Computed values

(3NH2 + NH3)/AlN(0001) with one adsorbate on each top-layer Al, Al atom (bonded to 3 Cl, and to 3 N of the surface) of intact adsorbed AlCl3, coverage 1.00 per nm²
functional: r2SCAN ΔSCF on r2SCAN+rVV10 geometries
remark: its lab check passed, but had no case like this; the slab has an unscreened polarization field
Al 2p3/2 core-level shift from the substrate line (final-state part only): 0.23 eV